HSE06 ΔSCF on r²SCAN+rVV10 geometries run on amorphous SiO2 terminated with 2.1 OSiMe3 and 2.1 OH per nm², O atom (in C3H6O2; bonded to H and C; donating an H bond to O) of reacted EtCOOH (turned into C4H9O2 (with CH3 from the slab, on Si)), coverage 0.69 per nm² (remark: its lab check passed, but had no case like this; one small patch, and a learned potential made the glass; the surface is metastable, as it has a lower form; other products may be lower) finished: O 1s core-level binding energy (CLBE, from the surface's pre-adsorption vacuum level, aligned to one measured peak) = 537.35 eV, O 1s chemical shift referenced to the substrate's own O 1s line = -0.19 eV
HSE06 ΔSCF on r²SCAN+rVV10 geometries run on clean m-HfO2(001), surface O atom (bonded to H and 2 Hf; donating an H bond to O; level with the adsorbate-free surface's top heavy atom) beside reacted iPrOH (split into C3H7O (on Hf) and H (on O)), coverage 0.95 per nm² (remark: its lab check passed, but had no case like this; the surface is metastable, as it has a lower form; other products may be lower) finished: O 1s core-level binding energy (CLBE, from the surface's pre-adsorption vacuum level, aligned to one measured peak) = 537.28 eV, O 1s chemical shift referenced to the substrate's own O 1s line = 1.24 eV
HSE06 ΔSCF on r²SCAN+rVV10 geometries run on bare wurtzite ZnO(10-10), surface O atom (bonded to H and 3 Zn; level with the adsorbate-free surface's top heavy atom) beside reacted H2S (split into SH (on Zn) and H (on O)), coverage 0.75 per nm² (remark: its lab check passed, but had no case like this; other products may be lower) finished: O 1s core-level binding energy (CLBE, from the surface's pre-adsorption vacuum level, aligned to one measured peak) = 537.57 eV, O 1s chemical shift referenced to the substrate's own O 1s line = 2.19 eV
HSE06 ΔSCF on r²SCAN+rVV10 geometries run on hydroxylated α-Al2O3(0001) slab carrying 15.3 bridging OH groups per square nanometer of surface, surface O atom (bonded to 2 Al, and to Mg of the adsorbate; level with the adsorbate-free surface's top heavy atom; one of 2 alike) beside the adsorbed product of the step O-H* + O-Mg(C5H5)* → (O)2Mg* + CpH (earlier: MgCp2 binds at O-H and loses Cp as CpH), coverage 0.73 per nm² (remark: its lab check passed, but had no case like this; the product may have lower forms) finished: O 1s core-level binding energy (CLBE, from the surface's pre-adsorption vacuum level, aligned to one measured peak) = 533.31 eV, O 1s chemical shift referenced to the substrate's own O 1s line = -0.85 eV